Computed values

r2SCAN on r2SCAN+rVV10 geometries run on bare m-HfO2(001) surface, surface O atom (bonded to 2 Hf, and to Si of the adsorbate; level with the adsorbate-free surface's top heavy atom) beside intact adsorbed SiH4, 0.95 nm⁻² coverage (remark: the surface is metastable, as it has a lower form; at best metastable, as a reacted form is lower; a bond of the surface opens) finished: initial-state Bader charge of O (no core hole) = -1.48 e, Q_Bader of O (final state, incl. core-hole charge) = -0.88 e